Crystal; Space group; Case; Method; Result
Cs6Zn2O5; Cm; native O interstitial; r²SCAN; "binding energy for single-O insertion 0.42 eV; effective volume of one added oxygen atom 6.9 Å^3; total magnetic moment of the cell with one extra O atom relative to the pristine cell 0.00 μ_B"
BaPd2Si; Pmmn; interstitial O atom; r²SCAN; "binding energy for single-O insertion 3.81 eV; effective volume of one added oxygen atom 6.7 Å^3; total magnetic moment of the cell with one extra O atom relative to the pristine cell 0.00 μ_B"
LTO La2CuO4; -; native O interstitial; r²SCAN; "binding energy for single-O insertion -0.22 eV; effective volume of one added oxygen atom 4.5 Å^3; total magnetic moment of the cell with one extra O atom relative to the pristine cell 0.00 μ_B"
Zr4Ir2In5; P2/m; interstitial O atom; r²SCAN; "binding energy for single-O insertion 2.95 eV; effective volume of one added oxygen atom 14.5 Å^3; total magnetic moment of the cell with one extra O atom relative to the pristine cell 0.00 μ_B"
TiGeSi; Fdd2; interstitial O; r²SCAN; "binding energy for single-O insertion 1.63 eV; effective volume of one added oxygen atom 13.5 Å^3; total magnetic moment of the cell with one extra O atom relative to the pristine cell 0.00 μ_B"
RbK2GdV2O8; P-3m1; interstitial O; r²SCAN; "binding energy for single-O insertion -0.85 eV; effective volume of one added oxygen atom 5.4 Å^3; total magnetic moment of the cell with one extra O atom relative to the pristine cell 0.00 μ_B"
A15 Nb3Sn; Pm-3n; interstitial O; r²SCAN; "binding energy for single-O insertion 3.09 eV; effective volume of one added oxygen atom 10.6 Å^3"
Cs3Rb4GdO5; P1; native O interstitial; r²SCAN; "binding energy for single-O insertion 1.04 eV; effective volume of one added oxygen atom 10.0 Å^3; total magnetic moment of the cell with one extra O atom relative to the pristine cell 0.00 μ_B"
Cs5GdO4; P-1; native O interstitial; r²SCAN; "binding energy for single-O insertion 0.89 eV; effective volume of one added oxygen atom 6.9 Å^3; total magnetic moment of the cell with one extra O atom relative to the pristine cell 0.00 μ_B"
CrSi2-type HfSn2; -; interstitial O atom; r²SCAN; "binding energy for single-O insertion 2.38 eV; effective volume of one added oxygen atom 15.7 Å^3; total magnetic moment of the cell with one extra O atom relative to the pristine cell 0.00 μ_B"
Ba2GdAlO5; P21/m; native O interstitial; r²SCAN; "binding energy for single-O insertion -0.35 eV; effective volume of one added oxygen atom 6.7 Å^3; total magnetic moment of the cell with one extra O atom relative to the pristine cell 0.00 μ_B"
ZrIr2; I41/amd; interstitial O atom; r²SCAN; "binding energy for single-O insertion 1.73 eV; effective volume of one added oxygen atom 7.9 Å^3; total magnetic moment of the cell with one extra O atom relative to the pristine cell 0.00 μ_B"
NaLi3SiO4; P1; native O interstitial; r²SCAN; "binding energy for single-O insertion -0.28 eV; effective volume of one added oxygen atom 6.1 Å^3; total magnetic moment of the cell with one extra O atom relative to the pristine cell 0.00 μ_B"
La2GdLuO6; P21/c; interstitial O; r²SCAN; "binding energy for single-O insertion -0.49 eV; effective volume of one added oxygen atom 9.7 Å^3; total magnetic moment of the cell with one extra O atom relative to the pristine cell 0.00 μ_B"
GdYAc2O6; P21/c; interstitial O; r²SCAN; "binding energy for single-O insertion -0.38 eV; effective volume of one added oxygen atom 9.3 Å^3; total magnetic moment of the cell with one extra O atom relative to the pristine cell 0.00 μ_B"